Compound; Space group; Functional; Shear modulus [GPa]; Young's modulus [GPa]
zinc-blende GeC; F-43m; r²SCAN; 162; 378
triclinic Ca₂LaTaO₆; P1̄; r²SCAN; 69; 177